Al in place of Zr paired with a vacancy of O at the 180° domain wall on (010) in polar orthorhombic (Pca21) ZrO2, with the tetragonal pattern reversed and the polar layers in register, which is locally Pbca, charge +1, defect at (0, 0, 0) and (0.25, -0.25, -0.25) of the non-polar parent's cell, 3-fold O site, one defect per 54 Å² of wall, wall moving with oxygen crossing the cation plane by HSE06 on r²SCAN+rVV10 geometries (remark: not checked against measurements) → domain-wall motion barrier without the defect, for the same wall area 0.768 eV
Y on the Hf sublattice paired with a missing O atom at the 180° ferroelectric domain wall on (010) in polar orthorhombic (Pca2₁) HfO₂, with the tetragonal pattern reversed and the polar layers in register, which is locally Pbca, charge +1, defect at (0, 0, 0) and (0.25, -0.25, 0.25) of the non-polar parent's cell, 3-fold O site, one defect per 53 Å² of wall, wall moving with oxygen staying in its cation tetrahedron by r²SCAN+rVV10 (remark: not checked against measurements) → domain-wall motion barrier without the defect, for the same wall area 2.124 eV
K-on-Pb substitution at the (101) wall between head-to-tail 90° domains in tetragonal PbTiO₃, one defect per 89 Å² of domain wall, in charge state -1, at reduced coordinates (0, 0, 0) of the nonpolar parent cell by PBEsol on r²SCAN+rVV10 geometries (remark: not checked against measurements; a lower bound) → domain-wall motion barrier without the defect, for the same wall area 0.047 eV
Nb-for-Ga substitution at the (10-10) 180° domain wall of wurtzite-structure GaN, inversion boundary IDB* with zigzag structure, defect with q = +2, periodic wall area 99 Å² per defect, wall moved without bending by r²SCAN on r²SCAN+rVV10 geometries (remark: not checked against measurements) → domain-wall motion barrier without the defect, for the same wall area 3.418 eV
N-for-O substitution at the (100)-plane 180° ferroelectric domain wall in o-phase (Pca2_1) Hf₀.₅Zr₀.₅O₂, tetragonal mode preserved across the wall, polar layers in registry, layered cation order along c, q = -1, defect at (0.25, 0.75, 0.25) in the nonpolar parent cell, 3-fold coordinated O site, one defect per 51 Å² of wall, wall motion with O remaining in its cation tetrahedron by PBEsol on r²SCAN+rVV10 geometries (remark: not checked against measurements; depends on the cell's width) → domain-wall motion barrier without the defect, for the same wall area 0.294 eV
molybdenum on the niobium sublattice at the 180-degree (11-20) domain wall in R3c-phase LiNbO₃, Y-type wall, q = +1, defect at (0, 0, 0) in the rhombohedral cell of the paraelectric parent, 82 Å² of wall per defect by HSE06 on r²SCAN+rVV10 geometries (remark: not checked against measurements) → domain-wall motion barrier without the defect, for the same wall area 0.219 eV
H-for-O substitution at the (010)-plane 180° ferroelectric domain wall in o-phase (Pca2_1) Hf₀.₅Zr₀.₅O₂, tetragonal mode preserved across the wall, polar layers in registry, layered cation order along c, q = +1, defect at (0.25, 0.75, 0.25) in the nonpolar parent cell, 3-fold coordinated O site, one defect per 53 Å² of wall, wall motion with O remaining in its cation tetrahedron by HSE06 on r²SCAN+rVV10 geometries (remark: not checked against measurements) → domain-wall motion barrier without the defect, for the same wall area 0.145 eV
Hf-for-Al substitution at the (10-10) 180° domain wall of wurtzite-structure AlN, zigzag IDB* held planar during migration, +2% biaxial strain normal to the polar axis, one defect in charge state +1 per 93 Å² of boundary by r²SCAN+rVV10 (remark: not checked against measurements) → domain-wall motion barrier without the defect, for the same wall area 2.525 eV
zirconium on the niobium sublattice at the 180-degree (11-20) domain wall in R3c-phase LiNbO₃, Y-type wall, q = -1, defect at (0, 0, 0) in the rhombohedral cell of the paraelectric parent, 82 Å² of wall per defect by r²SCAN on r²SCAN+rVV10 geometries (remark: not checked against measurements) → domain-wall motion barrier without the defect, for the same wall area 0.214 eV
Gd-for-Zr substitution at the (010)-plane 180° ferroelectric domain wall in o-phase (Pca2_1) ZrO₂, tetragonal mode preserved across the wall, polar layers in registry, charge state -1, defect at (0, 0, 0) in the nonpolar parent cell, one defect per 54 Å² of wall, wall motion with O remaining inside its cation tetrahedron by LDA on r²SCAN+rVV10 geometries (remark: not checked against measurements) → domain-wall motion barrier without the defect, for the same wall area 0.174 eV
substitutional Sc on the Ga site with a paired N vacancy at the 180° domain boundary on the (21-30) plane in wurtzite GaN, kinked IDB*, kink spacing 2½ cells, migrating by kink motion, charge state +1, defect at fractional coordinates (0.333, 0.667, 0) and (-0.333, 0.333, 0) of the nonpolar parent cell, one defect per 87 Å² of wall by r²SCAN+rVV10 (remark: not checked against measurements) → domain-wall motion barrier without the defect, for the same wall area 1.138 eV
tin on the niobium sublattice at the 180-degree (11-20) domain wall in R3c-phase LiNbO₃, Y-type wall, q = -1, defect at (0.5, 0.5, 0.5) in the rhombohedral cell of the paraelectric parent, 82 Å² of wall per defect by LDA on r²SCAN+rVV10 geometries (remark: not checked against measurements) → domain-wall motion barrier without the defect, for the same wall area 0.141 eV
Sc_Al–O_N pair at the 180° (21-30) domain wall in wurtzite AlN, kinked IDB*, kink spacing 2½ cells, migrating by kink motion, charge state +1, defect at fractional coordinates (0.333, 0.667, 0) and (0.333, 0.667, -0.5) of the nonpolar parent cell, one defect per 82 Å² of wall by LDA on r²SCAN+rVV10 geometries (remark: not checked against measurements) → domain-wall motion barrier without the defect, for the same wall area 0.976 eV
La on the Zr sublattice paired with a missing O atom at the 180° ferroelectric domain wall on (010) in polar orthorhombic (Pca2₁) ZrO₂, no sign change of the tetragonal X_2⁻ mode, polar layers in register, net charge +1, defect at fractional positions (0, 0, 0) and (-0.25, -0.25, 0.25) of the nonpolar parent, O site with CN = 3, wall area 54 Å² per defect, wall migration by the shift-inside path (O stays in its cation tetrahedron) by r²SCAN+rVV10 (remark: not checked against measurements) → domain-wall motion barrier without the defect, for the same wall area 0.096 eV
180° domain wall on (21-30) in wurtzite-type ZnO containing a Zn vacancy, IDB* domain wall, kink-to-kink distance 2½ cells, step carried by the kinks already present, charge state q = -2, planar defect density of 1 per 89 Å² of wall by r²SCAN+rVV10 (remark: not checked against measurements) → domain-wall motion barrier without the defect, for the same wall area 0.491 eV
Ca-for-Hf substitution at the (010)-plane 180° ferroelectric domain wall in o-phase (Pca2_1) Hf₀.₅Zr₀.₅O₂, wall: locally Pbca with tetragonal pattern reversed and polar layers in register, cation order: alternating planes along c, charge: -2, defect position: (0, 0, 0) in nonpolar parent cell, wall area per defect: 53 Å², wall motion: O crosses cation plane by HSE06 on r²SCAN+rVV10 geometries (remark: not checked against measurements) → domain-wall motion barrier without the defect, for the same wall area 0.849 eV
Sr-for-Hf substitution at the (010)-plane 180° ferroelectric domain wall in o-phase (Pca2_1) HfO₂, DW type: locally Pbca with tetragonal pattern inverted and no polar-layer offset, charge: -2, defect position in nonpolar parent cell: (0, 0, 0), DW area per defect: 53 Å², DW motion: O through the cation plane by HSE06 on r²SCAN+rVV10 geometries (remark: not checked against measurements) → domain-wall motion barrier without the defect, for the same wall area 0.930 eV
a vacancy of O at the head-to-tail 90° domain wall on (101) in tetragonal PbTiO3, charge +2, defect at (0.5, 0, 0.5) of the non-polar parent's cell, one defect per 89 Å² of wall by r²SCAN on r²SCAN+rVV10 geometries (remark: not checked against measurements; a lower bound) → domain-wall motion barrier without the defect, for the same wall area 0.047 eV
F-on-O substitution at the (101) wall between head-to-tail 90° domains in tetragonal PbTiO₃, one defect per 89 Å² of domain wall, in charge state +1, at reduced coordinates (0.5, 0, 0.5) of the nonpolar parent cell by r²SCAN on r²SCAN+rVV10 geometries (remark: not checked against measurements; a lower bound) → domain-wall motion barrier without the defect, for the same wall area 0.047 eV
Al-for-Zn substitution at the (21-30) 180° domain wall of wurtzite-structure ZnO, IDB* domain wall, kink-to-kink distance 2½ cells, step carried by the kinks already present, charge state q = +1, planar defect density of 1 per 89 Å² of wall by HSE06 on r²SCAN+rVV10 geometries (remark: not checked against measurements) → domain-wall motion barrier without the defect, for the same wall area 0.486 eV
V_O at the 180° domain wall parallel to (100) in the polar orthorhombic Pca2₁ phase of ZrO₂, with the tetragonal pattern reversed and the polar layers in register, charge 0, defect at (0.25, 0.75, 0.25) of the non-polar parent's cell, 3-fold O site, one defect per 51 Å² of wall, wall moving with oxygen crossing the cation plane by LDA on r²SCAN+rVV10 geometries (remark: not checked against measurements) → domain-wall motion barrier without the defect, for the same wall area 0.103 eV
a proton bound to O at the 180° domain wall on (010) in polar orthorhombic (Pca21) ZrO2, with the tetragonal pattern reversed and the polar layers in register, which is locally Pbca, charge +1, defect at (0.25, 0.75, 0.25) of the non-polar parent's cell, 3-fold O site, one defect per 54 Å² of wall, wall moving with oxygen crossing the cation plane by HSE06 on r²SCAN+rVV10 geometries (remark: not checked against measurements) → domain-wall motion barrier without the defect, for the same wall area 0.768 eV
Mg-for-Al substitution at the (21-30) 180° domain wall of wurtzite-structure AlN, IDB* wall with kinks 2½ cells apart that move as it steps, under +2% biaxial strain transverse to the polar axis, one defect of charge -1 per 82 Å² of wall by LDA on r²SCAN+rVV10 geometries (remark: not checked against measurements) → domain-wall motion barrier without the defect, for the same wall area 0.779 eV
Sc_Ga–O_N pair at the 180° (10-10) domain wall in wurtzite GaN, inversion boundary IDB* with zigzag structure, defect charge state +1, located at (0.333, 0.667, 0) and (-0.333, 0.333, 0) of the paraelectric parent cell, periodic wall area 99 Å² per defect, wall moved without bending by LDA on r²SCAN+rVV10 geometries (remark: not checked against measurements) → domain-wall motion barrier without the defect, for the same wall area 3.459 eV